{"compound": "Sn3GeO5", "space_group": "P21", "system": "interstitial N", "method": "r2SCAN, against HSE06's band edges", "defect's deepest level, from the nearer band edge [eV]": 1.11}
{"compound": "triclinic C18F16", "space_group": "No. 2", "system": "substitutional B impurity at the C site (BC)", "method": "r2SCAN+rVV10, against HSE06's band edges", "defect's deepest level, from the nearer band edge [eV]": 1.71, "defect's donor level, below the conduction-band bottom [eV]": 2.99, "dopant acceptor level above the valence-band top [eV]": 1.83}